formula & case & method & shortest adsorbate–surface O–Rh distance [Å] & shortest adsorbate–surface C–Rh distance [Å] & maximum adsorption-induced C–O bond length change [Å] & maximum adsorption-induced C–H bond length change [Å] \\
\hline
HCHO adsorption complex on clean Rh(111) & coverage 1.01 per nm², intact & r2SCAN+rVV10 & 2.12 & 2.06 & 0.186 & -0.014 \\